First-principles data

Si(100)-(2×1), with one H on each dimer atom, etch step (*Si)2(*SiH)SiCl + H2O(g) → (*Si)2SiCl(OH) + *SiH2 (H2O breaking the Si-Si dimer bond), 1.18 nm² cell by transition-state theory on RPBE//r2SCAN+rVV10 (remark: r2SCAN+rVV10 missed its lab check on barriers) => log₁₀[r(1 Torr, 25 °C)/s⁻¹] for reaction from the gas phase (r per free site) -26.0, log₁₀[r(1 Torr, 250 °C)/s⁻¹] for reaction from the gas phase (r per free site) -13.9, log₁₀[r(1 Torr, 600 °C)/s⁻¹] for reaction from the gas phase (r per free site) -7.3